Within DFT-PBEsol, NaFeO2 (C2/m) (-2% uniaxial strain along [001]) is found to have a longest distance from Na to its first shell of neighbours of 2.348 Å and a mean transverse strain of 0.364 %.